Simulation summary

Q: What does r2SCAN meta-GGA give for Mn4CoCu7Al4 (space group P-43m) (remark: doubtful: it includes the strain energy of another functional's geometry)?
A: The enthalpy of mixing ΔH_mix from the Fm-3m end members MnCo2Al and MnCu2Al is 4.985 meV/atom.